[r2SCAN+rVV10] TlIn₇P₈S₃₂ [I-4, tetragonal], (100) slab: semilocal ionisation potential IP = E_vac − E_V = 6.81 eV, electron affinity E_ea calculated with a semilocal XC functional = 4.71 eV
[r2SCAN+rVV10] Li2BiTaO6 [Pc], (010) surface (remark: a learned potential puts a cut that couldn't be used 0.26 J/m² lower): semilocal ionisation potential IP = E_vac − E_V = 7.89 eV, electron affinity E_ea calculated with a semilocal XC functional = 6.12 eV
[r2SCAN+rVV10] vanadium trifluoride oxide (VOF₃) [Imm2, orthorhombic], (010) slab: semilocal ionisation potential IP = E_vac − E_V = 10.24 eV, electron affinity E_ea calculated with a semilocal XC functional = 6.99 eV
[r2SCAN+U+rVV10] Na₃Ni₂TaO₆ [C2/m, monoclinic], (131) slab, against: Si: semilocal ionisation potential IP = E_vac − E_V = 5.04 eV, electron affinity E_ea calculated with a semilocal XC functional = 1.36 eV
[r2SCAN+U+rVV10] Ni₂VRe₂AsO₁₄ [P-31c, trigonal], (0001) slab: semilocal ionisation potential IP = E_vac − E_V = 9.14 eV, electron affinity E_ea calculated with a semilocal XC functional = 7.72 eV
[r2SCAN+rVV10] Cd2Al2Te5 [C2], (101) surface: semilocal ionisation potential IP = E_vac − E_V = 5.64 eV, electron affinity E_ea calculated with a semilocal XC functional = 3.52 eV
[DFT (r2SCAN)] LaBiO₄ [C2/c, monoclinic], (12-1) slab: semilocal ionisation potential IP = E_vac − E_V = 6.41 eV, electron affinity E_ea calculated with a semilocal XC functional = 4.96 eV
[DFT (r2SCAN)] Y₂MgZrO₆ [P2₁/c, monoclinic], (11-2) slab, against: GaAs (remark: about 0.5 eV less on a face of like energy): semilocal ionisation potential IP = E_vac − E_V = 7.08 eV, electron affinity E_ea calculated with a semilocal XC functional = 1.92 eV
[r2SCAN+rVV10] BaBeO₂ [Cmce, orthorhombic], (010) slab, atoms: as cut: semilocal ionisation potential IP = E_vac − E_V = 4.59 eV, electron affinity E_ea calculated with a semilocal XC functional = 0.01 eV
[r2SCAN+rVV10] carborundum (SiC) [Pbam, orthorhombic], (010) slab, against: water: semilocal ionisation potential IP = E_vac − E_V = 5.84 eV, electron affinity E_ea calculated with a semilocal XC functional = 3.20 eV [lab value: SiC (6H, P63mc): electron affinity = 3.7 eV (300 K); SiC (cubic, F-43m): ionisation energy = 7 eV (photoemission threshold)]
[r2SCAN+rVV10] calcium thioaluminate (CaAl₂S₄) [R-3m, rhombohedral], (0001) slab: semilocal ionisation potential IP = E_vac − E_V = 5.66 eV, electron affinity E_ea calculated with a semilocal XC functional = 3.47 eV
[r2SCAN+rVV10] Cr3Ti2WO16 [P21/m], (001) surface: semilocal ionisation potential IP = E_vac − E_V = 8.87 eV, electron affinity E_ea calculated with a semilocal XC functional = 6.95 eV